formula & space group & system & theory & result \\
\hline
cubic BaFeAl3 & Pm-3m, #221 & Os_Fe, 1 in 7 & r2SCAN+rVV10 & density of electronic states g(E) within roughly 0.4 eV on either side of the Fermi level 0.356 states/eV per atom \\
hexagonal La2CuAl3 & P63/mmc, #194 & Al_i^{0}, 36-atom cell & HISS & density of electronic states g(E) within roughly 0.4 eV on either side of the Fermi level 0.382 states/eV per atom \\
tetragonal Sr2Pd4CuSi3 & P-4m2, #115 & - & hybrid DFT (HSE06) & density of electronic states g(E) within roughly 0.4 eV on either side of the Fermi level 0.417 states/eV per atom \\
tetragonal ZrS (zirconium monosulfide) & P4/nmm, #129 & Mg_Zr, 1 in 16 & DFT (PBEsol) & density of electronic states g(E) within roughly 0.4 eV on either side of the Fermi level 0.560 states/eV per atom \\
trigonal Ti4CuAl5 & P3m1, #156 & v_Al^{0} (site 5 of 5), 40-atom cell & hybrid DFT (HSE06) & density of electronic states g(E) within roughly 0.4 eV on either side of the Fermi level 0.509 states/eV per atom \\
cubic TaRuCoAl & F-43m, #216 & Ni_Co, 1 in 8 & hybrid DFT (HSE06) & density of electronic states g(E) within roughly 0.4 eV on either side of the Fermi level 0.264 states/eV per atom; spin polarisation of the electronic states near the Fermi level 99.47 %; total magnetic moment per cell 9 μ_B; maximum site-projected spin moment 1.576 μ_B \\
CaMgAu5 & I-4m2 & - & HSE12s & density of electronic states g(E) within roughly 0.4 eV on either side of the Fermi level 0.303 states/eV per atom \\
rhombohedral Ti3Co4Zn & R-3m, #166 & Nb_Ti (14-fold site), 1 in 12 & r2SCAN+rVV10 & density of electronic states g(E) within roughly 0.4 eV on either side of the Fermi level 0.410 states/eV per atom; spin polarisation of the electronic states near the Fermi level 63.32 %; total magnetic moment per cell 9.047 μ_B; maximum site-projected spin moment 1.203 μ_B \\